| crystal | symmetry | system | theory | remark | result |
|---|---|---|---|---|---|
| HfRh3B | Pm-3m | electrons | r²SCAN + SOC | The undoped crystal's own electrons and holes change the coefficient by 10 μV/K or more up to 10¹⁹ per cm³ at 300 K, up to 10²⁰ at 600 K and up to 10²⁰ at 900 K, and the second set's often at heavier doping and lower temperature too. Those values hang on the gap, and on giving electrons and holes the same relaxation time. r2SCAN usually makes a gap too narrow. HSE06 gives these bands a gap of 0.11 eV | Seebeck coefficient at 600 K and a carrier concentration of 1e+18 cm⁻³ -15 uV/K; Seebeck coefficient at 600 K and a carrier concentration of 1e+19 cm⁻³ -25 uV/K; Seebeck coefficient at 600 K and a carrier concentration of 1e+20 cm⁻³ -81 uV/K |
| Ba$_{2}$CoF$_{6}$ | P$\bar{1}$ | - | r²SCAN+U | - | F a-axis RMS displacement at 298 K 0.124 Å; rms displacement of F along the b axis at 298 K 0.124 Å; u$_{rms}$ of F along c at 298 K 0.128 Å |